Computed values

Crystal; Method; Remark; Interfacial work of separation [J/m²]
Σ9 [11̄0] (771)//(5̄5̄7) asymmetrical tilt boundary in FCC Ir; PBEsol; "not checked against measurements; may depend on the cell's size"; 4.71
Σ11 (113) symmetrical tilt grain boundary with a [11̄0] tilt axis in body-centered cubic tungsten; RPBE; not checked against measurements; 4.69